Simulation summary

compound & system & functional & remark & slope of the migration barrier with tensile biaxial strain in the (001) plane [meV/%] & slope of the migration barrier with tensile strain under uniaxial stress along [100] (minimum over orientations) [meV/%] & slope of the migration barrier with tensile strain under uniaxial stress along [100] (maximum over orientations) [meV/%] \\
\hline
alpha-Al2O3 & interstitial vanadium diffusion, path: the lowest for long-range travel along one line, charge +2 & DFT (r2SCAN) & the supercell may bias an open shell's anisotropy; not checked against measurements & -125 & -56 & -20 \\